First-principles data

Task: estimate the ωB97M(2)//PBE0-D3(BJ) result for the gas-phase reaction Rh(EtCp)(cod) → Rh(CH3)(cod) + cyclo[C(CH2)CHCHCHCH] (cod: 1,5-cyclooctadiene) (remark: the same calculation in ωB97M-V missed its lab check on main-group barriers; the saddle lies below the separated products; a bond opens before this saddle, over an unknown barrier).
Answer: single-step activation enthalpy at 298 K 288.8 kJ/mol

Q: What does a collision-limit estimate on ωB97M(2)//PBE0-D3(BJ) give for the gas-phase reaction AlCl(NMe2)2 → Al(NMe2)2 + Cl (remark: not checked against measurements)?
A: The log10 of the upper-bound first-order rate constant (s⁻¹) in the high-pressure limit at 200 °C is -39.0, the log10 of the upper-bound first-order rate constant (s⁻¹) in the high-pressure limit at 300 °C is -29.3 and the log10 of the upper-bound first-order rate constant (s⁻¹) in the high-pressure limit at 400 °C is -22.4.

Task: estimate the DD-r2SCAN result for a defect pair of F replacing O and interstitial H (F_O–H_i) in zircon-type HfSiO4 (in its lowest form at each charge) (remark: not checked against measurements).
Answer: P_min (q = 0), lowest principal value of the elastic dipole tensor P_ij (P > 0 for expansion) -1.4 eV, middle principal value of the elastic dipole tensor P_ij at q = 0 (positive = expands the crystal) 2.3 eV and highest principal component of the elastic dipole tensor, P_max (charge state 0, positive for expansion of the host) 10.8 eV

Task: estimate the scalar-relativistic r2SCAN result for an isolated system of one neutral rubidium atom and one neutral lead atom (lowest electronic state found, the interaction energy over the bare nuclei's repulsion) (remark: not checked against measurements).
Answer: screening function φ(0.35 Å) 0.0827, screening function φ(0.4 Å) 0.0653, screening function φ(0.45 Å) 0.0517, screening function φ(0.5 Å) 0.0410, screening function φ(0.6 Å) 0.0269 and screening function φ(0.7 Å) 0.0185